Calculated properties

An O atom (bonded to 3 In and 1 Zn; 2.75 Å from the defect) at interstitial H (charge -1; as H on metal; nearest metals In at 1.9 Å, In at 1.9 Å, In at 2.1 Å, In at 3.0 Å and In at 3.2 Å) in amorphous indium-zinc oxide (5:1 In:Zn) was studied in HSE06 on r2SCAN geometries (remark: such values missed their lab check; a learned potential made the glass; usually not the lowest form at this charge), where its ¹⁷O C_Q equals 2.86 MHz. Within LAK on r2SCAN geometries, an O atom (bonded to 1 In, 1 Ga and 1 Zn at 1.84 to 2.09 Å) in amorphous multicomponent oxide with In, Ga and Zn cations in a mole ratio of 4:2:3 (defect-free, quenched sample 1) (remark: such values missed their lab check; a learned potential made the glass) is found to have a ¹⁷O C_Q of 3.98 MHz. Within r2SCAN, an O atom (bonded to 1 In and 2 Ga; 3.12 Å from the defect) at an O vacancy (charge 0; the missing O was bonded to 1 In, 1 Ga and 2 Zn; nearest metals Ga at 1.7 Å, Zn at 1.8 Å, Zn at 2.3 Å, In at 2.4 Å and Zn at 3.2 Å) in am-InGaZnO4 (remark: such values missed their lab check; a learned potential made the glass) is found to have a ¹⁷O C_Q of 6.11 MHz and a quadrupole asymmetry parameter η of 0.74. Within r2SCAN, an O atom (bonded to 1 In, 1 Ga and 1 Zn; 3.69 Å from the defect) at an O vacancy holding two H (charge +2; as one H on metal and a hydroxyl; the missing O was bonded to 2 In and 2 Zn; nearest metals Zn at 1.8 Å, In at 2.1 Å, In at 2.4 Å, Zn at 3.0 Å and Ga at 3.4 Å) in amorphous In-Ga-Zn oxide (In:Ga:Zn = 1:1:2) (remark: such values missed their lab check; a learned potential made the glass) is found to have a ¹⁷O C_Q of 4.39 MHz and a quadrupole asymmetry parameter η of 0.26. An O atom (bonded to 2 In and 1 Ga; 3.29 Å from the defect) at an O vacancy holding one H (charge -1; as H on metal; the missing O was bonded to 3 In and 1 Ga; nearest metals In at 1.8 Å, In at 2.4 Å, Ga at 2.6 Å, In at 3.5 Å and In at 3.6 Å) in amorphous multicomponent oxide with In, Ga and Zn cations in a mole ratio of 2:1:1 was studied in LAK on r2SCAN geometries (remark: such values missed their lab check; a learned potential made the glass; it may ionize in a larger cell; metals trap two of the electrons, and in HSE06 such forms are almost never as stable as charge +1; includes a lasting rearrangement of the glass), where its ¹⁷O C_Q equals 4.14 MHz. Within HSE06 on r2SCAN geometries, an O atom (bonded to 1 In and 2 Ga; 3.07 Å from the defect) at interstitial H (charge -1; as a hydroxyl; nearest metals In at 2.6 Å, Ga at 2.6 Å, In at 2.8 Å, In at 2.8 Å and In at 3.1 Å) in amorphous In-Ga oxide (In:Ga = 3:1) (remark: such values missed their lab check; a learned potential made the glass; it may ionize in a larger cell; metals trap two of the electrons, and in HSE06 such forms are almost never as stable as charge +1; includes a lasting rearrangement of the glass) is found to have a ¹⁷O C_Q of 5.24 MHz. An O atom (bonded to 2 In and 2 Zn; 2.82 Å from the defect) at an O vacancy (charge +2; the missing O was bonded to 2 In and 2 Zn; nearest metals Zn at 1.8 Å, Zn at 2.4 Å, In at 2.6 Å, Zn at 2.6 Å and In at 2.7 Å) in amorphous indium-zinc oxide (1:3 In:Zn) was studied in LAK on r2SCAN geometries (remark: such values missed their lab check; a learned potential made the glass), where its ¹⁷O C_Q equals 4.77 MHz. An O atom (bonded to 1 In and 3 Ga; 2.76 Å from the defect) at an O vacancy holding one H (charge +1; as H on metal; the missing O was bonded to 1 In and 2 Ga; nearest metals Ga at 1.7 Å, In at 2.0 Å, Ga at 2.8 Å, Ga at 2.9 Å and Ga at 3.3 Å) in amorphous multicomponent oxide with In, Ga and Zn cations in a mole ratio of 2:3:1 was studied in LAK on r2SCAN geometries (remark: such values missed their lab check; a learned potential made the glass), where its ¹⁷O C_Q equals 3.34 MHz.